Zn on Ga's site next to interstitial H in zinc-blende GaP in F-43m (charge -1, spin 1/2, about Cs symmetry, nucleus: P with 1 H at 1.51 Å, 3 Ga at 2.34 to 2.58 Å and 1 Zn at 2.42 Å, 2.58 Å from the atom with the most spin) was studied in HSE06 (remark: this charge is never the stable one; the isotropic part lacks core polarization), where its ³¹P HFC A_xx (principal value of smallest magnitude) equals 319 MHz, its ³¹P hyperfine parameter A_yy (principal value of intermediate magnitude) equals 383 MHz and its strongest principal phosphorus-31 hyperfine coupling equals 397 MHz.

Antisite In on the P sublattice (InP) in ZB InP (charge +2, spin 1, about C3v symmetry, nucleus: P with 4 In at 2.55 to 2.56 Å, 8.15 Å from the atom with the most spin, mean of 3 alike) was studied in HSE06 (remark: the ground state is unsure; the isotropic part lacks core polarization), where its ³¹P HFC A_xx (principal value of smallest magnitude) equals 4.73 MHz, its ³¹P hyperfine parameter A_yy (principal value of intermediate magnitude) equals 4.93 MHz and its strongest principal phosphorus-31 hyperfine coupling equals 11.3 MHz.